Simulation summary

## Nb3Ru in Fm-3m, no. 225
SCAN+rVV10 results
ΔH_f: -0.27 eV per atom

## TiAu2Cu in P4/mmm
HSE results
ΔH_f: -0.28 eV per atom

## Mg3Pd3Zn2 in Immm
rev-vdW-DF2 results
remark: doubtful: it includes the strain energy of another functional's geometry
ΔH_f: -0.57 eV per atom

## PbGeSTe in Cm
r²SCAN results
ΔH_f: -0.31 eV per atom

## VReS3Se in P3m1
vdW-DF-cx results
remark: doubtful: it includes the strain energy of another functional's geometry
ΔH_f: -0.69 eV per atom

## Ag2GaBTe2Se2 in C2
optB88-vdW results
remark: doubtful: it includes the strain energy of another functional's geometry
ΔH_f: -0.11 eV per atom

## Ba9Te2Se in C2/m, no. 12
MACE-MPA-0 (machine-learned potential) results
ΔH_f: -0.83 eV per atom

## VCu in Pm-3m, no. 221
rSCAN results
ΔH_f: 0.30 eV per atom

## MoIrGe in Imma, no. 74
HSE results
ΔH_f: -0.12 eV per atom

## ScHBr2 in P63/mmc, no. 194
MACE-MPA-0 (machine-learned potential) results
remark: doubtful: it includes the strain energy of another functional's geometry
ΔH_f: -1.46 eV per atom

## Nb3Rh in Fm-3m, no. 225
HSE results
ΔH_f: -0.29 eV per atom

## Cd6SSe5 in P3m1, no. 156
DFT-LDA results
remark: doubtful: it includes the strain energy of another functional's geometry
ΔH_f: -0.54 eV per atom

## Pb2Se3 in R-3m, no. 166
rVV10 results
ΔH_f: -0.29 eV per atom

## YAuO2 in P63/mmc
MS-PBEl results
ΔH_f: -2.22 eV per atom

## Cd2ZnS3 in P63mc, no. 186
DFT-LDA results
remark: doubtful: it includes the strain energy of another functional's geometry
ΔH_f: -0.71 eV per atom

## WPtCu in P-6m2
r2SCAN+SOC results
ΔH_f: -0.03 eV per atom

## Ti4LiCu in Cmmm, no. 65
DFT-LDA results
remark: doubtful: it includes the strain energy of another functional's geometry
ΔH_f: 0.05 eV per atom

## GaSb6P2As5 in R3m, no. 160
GGA-PBEsol results
ΔH_f: 0.18 eV per atom

## Cd5S4Se in R3m, no. 160
SevenNet-l3i5 (machine-learned potential) results
ΔH_f: -0.64 eV per atom

## ZnAg3 in Pm-3m, no. 221
PET-MAD-S 1.6 (machine-learned potential) results
ΔH_f: -0.01 eV per atom

## SrCa2LaIr in P4/mmm, no. 123
DFT-LDA results
ΔH_f: -0.28 eV per atom

## BSF in R3m, no. 160
DFT-LDA results
remark: doubtful: it includes the strain energy of another functional's geometry
ΔH_f: -1.65 eV per atom

## Zr4PtAg in P4/mmm, no. 123
GGA-PBEsol results
ΔH_f: -0.42 eV per atom

## GaAl2PSb2 in P3m1
GGA-PBEsol results
ΔH_f: -0.20 eV per atom

## CaMgSn in P63mc, no. 186
PET-OMAD-S (machine-learned potential) results
ΔH_f: -0.57 eV per atom

## Ba2BN2H in R-3m, no. 166
DFT-LDA results
ΔH_f: -1.20 eV per atom

## Hf2MoAu in Fm-3m, no. 225
HSE results
ΔH_f: -0.25 eV per atom

## TiHfSi2 in Pmc21, no. 26
GGA-PBEsol results
ΔH_f: -0.85 eV per atom

## Y2RhAuAl4 in Amm2, no. 38
GGA-PBEsol results
ΔH_f: -0.78 eV per atom

## LaTiPt2Zn in I-4m2, no. 119
OFR2 results
remark: doubtful: it includes the strain energy of another functional's geometry
ΔH_f: -0.89 eV per atom

## Zr2ZnAl3 in R-3m, no. 166
SCAN+rVV10 results
ΔH_f: -0.60 eV per atom

## ScSbNi2O6 in R3, no. 146
GGA-PBEsol results
remark: not the ground state
ΔH_f: -1.68 eV per atom